{"formula": "TiC4", "sg": "R-3m, No. 166", "xc": "anisotropic Eliashberg theory in r2SCAN", "superconducting temperature by anisotropic Eliashberg theory in r2SCAN [K]": 0.8}